Simulation summary

When the reaction [C6H4N3]* + MoO2Cl2 → Cl* + [C6H4N3]MoO2Cl at a full inhibitor layer of benzotriazole (bound by benzotriazole + OH* → C6H4N3* + H2O; 3.6 per nm²) on non-crystalline Al<sub>2</sub>O<sub>3</sub> with 7.2 surface OH groups per square nanometer (1.11 nm² of surface per supercell) is calculated with HSE06-D3(BJ)//r²SCAN+rVV10 (remark: not checked against measurements; from a constrained structure, not a true saddle; one patch of a glass that a learned potential made; the slab has a lower form; the top may be a constrained point on the way into the layer), the ΔE<sub>TS</sub> (vs. separated reactants) is 1.50 eV and the activation barrier from the adsorbed state is 2.10 eV.

We ran PBE0-D3(BJ) on r²SCAN+rVV10 geometries on the reaction Si-N + H2O → Si-OH + H-N of one molecule with one Si-N bond in amorphous hydrogenated silicon-rich nitride (SiN:H) with 13 atomic percent hydrogen (simulation cell Si<sub>52</sub>N<sub>56</sub>H<sub>16</sub>) (at one 1.73 Å bond picked as typical, with the attacked Si bonded to 1 H, 2 N and 1 Si, and the leaving N to 3 Si at angles of 108° and 127° to the bond) (remark: barely checked against measurements; the glass is a bond-switching model; probably about 0.2 eV too low, to judge by coupled cluster on molecules; the attacked bond doesn't fully break) and found that its ΔE‡ (relative to the separated gas molecule and glass) is 1.32 eV.

When the reaction [C5H4N]* + MoF6 → F* + [C5H4N]MoF5* at a full inhibitor layer of pyridine (bound by pyridine → C5H4N* + ½ H2; 4.5 per nm²) on clean TiN(100) (1.78 nm² of surface per supercell) is calculated with optB88-vdW//r²SCAN+rVV10 (remark: not checked against measurements; from a constrained structure, not a true saddle; the top may be a constrained point on the way into the layer), the ΔE<sub>TS</sub> (vs. separated reactants) is 0.37 eV.

When the reaction Ru(EtCp)2 → C14H17Ru* + H* (by C-H scission; Ru(EtCp)2 = bis(ethylcyclopentadienyl)ruthenium) at a full inhibitor layer of aniline (bound by aniline → C6H6N* + ½ H2; 1.9 per nm²) on clean Ru(0001) (1.57 nm² of surface per supercell) is calculated with r²SCAN+rVV10 (remark: not checked against measurements), the ΔE<sub>TS</sub> (vs. separated reactants) is -0.77 eV, the activation barrier from the adsorbed state is 0.27 eV, the change in transition-state energy on inhibition, inhibited minus uninhibited, most favourable site on each surface is 1.53 eV and the reaction energy with the products still adsorbed, referenced to the separated reactants is -1.58 eV.

When the reaction Ru(tmm)(CO)3 → Ru(tmm)(CO)2* + CO (Ru(tmm)(CO)3 = tricarbonyl(trimethylenemethane)ruthenium) at a full inhibitor layer of acetic acid (bound by AcOH + OH* → C2H3O2* + H2O; 0.7 per nm²) on SiOCH, modeled as methylated amorphous SiO<sub>2</sub> with 2.8 Si-CH<sub>3</sub> and 1.4 OH per nm² (1.45 nm² of surface per supercell) is calculated with optB88-vdW//r²SCAN+rVV10 (remark: not checked against measurements; an unconfirmed saddle; one patch of a glass that a learned potential made; the slab may have a lower form), the ΔE<sub>TS</sub> (vs. separated reactants) is 0.97 eV, the activation barrier from the adsorbed state is 1.65 eV and the change in transition-state energy on inhibition, inhibited minus uninhibited, most favourable site on each surface is 0.02 eV.

We ran r²SCAN+rVV10 on the reaction N-H* + HfCp(NMe2)3 → N-Hf(C5H5)(NMe2)2* + HNMe2 (HfCp(NMe2)3 = (cyclopentadienyl)tris(dimethylamido)hafnium) at a full inhibitor layer of 2,2,6,6-tetramethyl-3,5-heptanedione (enol) (bound by Hthd + NH2* → C11H19O2* + NH3; 1.7 per nm²) on amorphous Si3N4 with 4.3 NH2 and 4.3 NH per nm² (1.16 nm² cell) (remark: not checked against measurements; from a constrained structure, not a true saddle; its edge-sharing tetrahedra may be unusually reactive; one patch of a glass that a learned potential made; the slab has a lower form) and found that its ΔE<sub>TS</sub> (vs. separated reactants) is 6.52 eV, its activation barrier from the adsorbed state is 7.26 eV and its change in transition-state energy on inhibition, inhibited minus uninhibited, most favourable site on each surface is 7.00 eV.

We ran PBE0-D3(BJ) on r²SCAN+rVV10 geometries on the reaction Si-CH3 + HCl → Si-Cl + CH4 of one molecule with one Si-CH3 bond in amorphous Si<sub>36</sub>N<sub>22</sub>C<sub>28</sub>H<sub>54</sub> (SiCN:H, [H] = 39 at.%) (3 typical bonds, averaged) (remark: barely checked against measurements; the glass is a bond-switching model; probably about 0.2 eV too low, to judge by coupled cluster on molecules; many such bonds gave no path; at some sites a higher saddle may lie on the way) and found that its ΔE‡ (relative to the separated gas molecule and glass) is 1.26 eV and its activation energy relative to the molecule's lowest-energy state next to the bond is 1.75 eV.

When the reaction C2H5S* + H2 → EtSH + H* at a full inhibitor layer of ethanethiol (bound by EtSH → C2H5S* + ½ H2; 5.9 per nm²) on clean Mo(110) (1.54 nm² of surface per supercell) is calculated with r²SCAN+rVV10 (remark: this method missed its lab check on layers' densities and losses; a higher saddle may lie on the way; an unconfirmed saddle), the ΔE<sub>TS</sub> (vs. separated reactants) is 0.76 eV and the greatest barrier out of a local minimum on the reaction path is 1.62 eV.

We ran rev-vdW-DF2//r²SCAN+rVV10 on the reaction O-H* + HfCl4 → O-HfCl3* + HCl at a full inhibitor layer of acetylacetone (enol) (bound by Hacac + OH* → C5H7O2* + H2O; 3.3 per nm²) on amorphous HfO2 with 6.7 OH per nm² (1.19 nm² cell) (remark: not checked against measurements; one patch of a glass that a learned potential made; the top may be a constrained point on the way into the layer) and found that its ΔE<sub>TS</sub> (vs. separated reactants) is 0.47 eV and its change in transition-state energy on inhibition, inhibited minus uninhibited, most favourable site on each surface is 1.78 eV.

We ran r²SCAN+rVV10 on the reaction [C6H6N]* + TiCl4 → Cl* + [C6H6N]TiCl3 at a full inhibitor layer of aniline (bound by aniline + OH* → C6H6N* + H2O; 2.7 per nm²), less one molecule per cell, on non-crystalline TiO<sub>2</sub> with 4.1 surface OH groups per square nanometer (1.46 nm² of surface per supercell) (remark: not checked against measurements; from a constrained structure, not a true saddle; one patch of a glass that a learned potential made; the products lie above the transition state) and found that its ΔE<sub>TS</sub> (vs. separated reactants) is -0.74 eV.

We ran ωB97M-V//r²SCAN+rVV10 on the reaction O-H* + MoOF4 → O-MoF4(OH)* on amorphous Ta2O5 with 4.7 OH per nm² (1.27 nm² cell) (remark: r2SCAN+rVV10 missed its lab check on barriers; a lower path may exist; a proton moves first, over the path's highest saddle; one patch of a glass that a learned potential made; other bonds change too; the slab has a lower form) and found that its transition-state energy (relative to the separated reactants, after a proton's move) is -1.03 eV.

When the reaction HfCl4 → HfCl3* + Cl* at a full inhibitor layer of ethanol (bound by EtOH → C2H5O* + ½ H2; 5.4 per nm²) on clean Co(0001) (1.47 nm² of surface per supercell) is calculated with rev-vdW-DF2//r²SCAN+rVV10 (remark: not checked against measurements; the inhibitors move aside, over an unknown barrier; the top may be a constrained point on the way into the layer), the ΔE<sub>TS</sub> (vs. separated reactants) is 0.23 eV and the change in transition-state energy on inhibition, inhibited minus uninhibited, most favourable site on each surface is 1.97 eV.

We ran r²SCAN+rVV10 on the reaction Mo(NMe2)4 → Mo(NMe2)3* + NMe2* (Mo(NMe2)4 = tetrakis(dimethylamido)molybdenum) at a full inhibitor layer of aniline (bound by aniline → C6H6N* + ½ H2; 2.0 per nm²) on clean W(110) (1.48 nm² of surface per supercell) (remark: not checked against measurements; its electronic state is in doubt) and found that its ΔE<sub>TS</sub> (vs. separated reactants) is 0.91 eV, its activation barrier from the adsorbed state is 1.86 eV and its change in transition-state energy on inhibition, inhibited minus uninhibited, most favourable site on each surface is 5.72 eV.

When the reaction Si-Si + HF → Si-F + H-Si of one molecule with one Si-Si bond in amorphous SiO_x (x = 1.75) in a supercell of composition Si<sub>40</sub>O<sub>70</sub> (selected typical bond: 2.38 Å, target Si coordination: 3 O and 1 Si, leaving Si coordination: 3 O and 1 Si, angles to the bond at the leaving atom: 109°, 110°, 117°) is calculated with r²SCAN+rVV10 (remark: barely checked against measurements; the glass is a bond-switching model; other bonds change too; probably about 0.2 eV too low, to judge by coupled cluster on molecules), the ΔE‡ (relative to the separated gas molecule and glass) is 1.45 eV and the activation energy relative to the molecule's lowest-energy state next to the bond is 1.83 eV.

We ran rev-vdW-DF2//r²SCAN+rVV10 on the reaction O-H* + MoCl5 → O-MoCl4* + HCl on amorphous Si<sub>2</sub>N<sub>2</sub>O (1.7 NH<sub>2</sub>/nm², 3.4 OH/nm², 3.4 NH/nm²) (1.18 nm² of surface per supercell) (remark: r2SCAN+rVV10 missed its lab check on barriers; its edge-sharing tetrahedra may be unusually reactive; one patch of a glass that a learned potential made; the products lie above the transition state; the saddle may be that of another motion; the slab has a lower form) and found that its ΔE<sub>TS</sub> (vs. separated reactants) is -0.72 eV and its greatest barrier out of a local minimum on the reaction path is 1.11 eV.

We ran r²SCAN+rVV10 on the reaction CoCp2 → Co(C5H5)* + C5H5* (CoCp2 = bis(cyclopentadienyl)cobalt) at a full inhibitor layer of aniline (bound by aniline → C6H6N* + ½ H2; 5.4 per nm²) on clean Cu(111) (1.48 nm² of surface per supercell) (remark: not checked against measurements; a surface atom is drawn up, over an unknown barrier; from a constrained structure, not a true saddle) and found that its ΔE<sub>TS</sub> (vs. separated reactants) is 3.53 eV, its activation barrier from the adsorbed state is 4.11 eV and its change in transition-state energy on inhibition, inhibited minus uninhibited, most favourable site on each surface is 3.37 eV.